| crystal | space group | case | theory | result |
|---|---|---|---|---|
| Ir5Ni | P4/mmm, #123 | -1% isotropic strain within the (110) plane | SevenNet-0 (machine-learned potential) | energy relative to the unstrained cell 1.966 meV/atom; mean in-plane stress, positive in tension -2.309 GPa |
| LaSe2 | Immm, #71 | under biaxial strain of +2.25% in the (010) plane, other dimensions fixed | BLYP | energy relative to the unstrained cell 8.043 meV/atom; mean in-plane stress, positive in tension 1.705 GPa |
| CdSn2Se2Te | P3m1, #156 | under biaxial strain of +3% in the (0001) plane, other dimensions fixed | PET-MAD-S 1.6 (machine-learned potential) | energy relative to the unstrained cell 14.34 meV/atom; mean in-plane stress, positive in tension 2.554 GPa |
| ordered MgS0.8Te0.2 | I-4m2, #119 | +1% isotropic strain within the (001) plane | r2SCAN+D3(BJ)-ATM | energy relative to the unstrained cell 0.653 meV/atom; mean in-plane stress, positive in tension 0.422 GPa |
| ordered In0.5Al0.5BN2 | Pm, #6 | -2.25% [001] uniaxial strain | MS1 | energy relative to the unstrained cell 5.889 meV/atom; uniaxial stress, positive in tension -9.050 GPa |
| La2Zn2PSbO2 | P4mm | -1.5% uniaxial strain along [100] | r2SCAN+SOC | energy relative to the unstrained cell 2.060 meV/atom; uniaxial stress, positive in tension -2.241 GPa |
| beta-Ga2O3 | C2/m | -2% uniaxial strain along [010] | DFT-PBEsol | energy relative to the unstrained cell 3.633 meV/atom; uniaxial stress, positive in tension -5.560 GPa |
| SiN2 | Pa-3, #205 | +1% [110] uniaxial strain | DFT-r2SCAN | energy relative to the unstrained cell 1.868 meV/atom; uniaxial stress, positive in tension 8.131 GPa |
| K2Li2SnTe4 | Fmm2, #42 | +1.2% isotropic strain within the (001) plane | MACE-MPA-0+D3(BJ) (machine-learned potential) | energy relative to the unstrained cell 1.211 meV/atom; mean in-plane stress, positive in tension 0.513 GPa |
| CaMg2CdO4 | Cmmm | +3% biaxial strain in the (001) plane, other dimensions held | DFT-r2SCAN | energy relative to the unstrained cell 20.89 meV/atom; mean in-plane stress, positive in tension 8.953 GPa |
| ordered In0.5Al0.5P0.25As0.75 | P-4m2, #115 | +2% isotropic strain within the (110) plane | rev-vdW-DF2 | energy relative to the unstrained cell 5.476 meV/atom; mean in-plane stress, positive in tension 1.671 GPa |
| fergusonite LuNbO4 | C2/c | +2.4% uniaxial strain along [100] | MACE-MPA-0+D3(BJ) (machine-learned potential) | energy relative to the unstrained cell 3.353 meV/atom; uniaxial stress, positive in tension 3.339 GPa |